We ran optB86b-vdW on Ru2Co4PtGe2Si2 (P3m1) (remark: doubtful: it includes the strain energy of another functional's geometry) and found that its enthalpy of mixing ΔH_mix from the P3m1 end members Ru2Co5Ge2Si2 and Ru2Pt5Ge2Si2 is -32.64 meV/atom.